Calculations on the Ga + Se system (two neutral atoms in free space) (for the lowest-energy unrestricted determinant found) with scalar-relativistic Hartree-Fock (remark: unlike r2SCAN's) yield a number of spin-up minus spin-down electrons with the atoms 0.25 Å apart of 3.
With scalar-relativistic r²SCAN, we obtain for an isolated pair of neutral Si and Ir atoms (lowest electronic state found, spin-unrestricted) a number of spin-up minus spin-down electrons with the atoms 0.6 Å apart of 3, a number of spin-up minus spin-down electrons with the atoms 0.7 Å apart of 3, a number of spin-up minus spin-down electrons with the atoms 0.8 Å apart of 3, a number of spin-up minus spin-down electrons with the atoms 0.9 Å apart of 3, a number of spin-up minus spin-down electrons with the atoms 1 Å apart of 1 and a number of spin-up minus spin-down electrons with the atoms 1.1 Å apart of 1.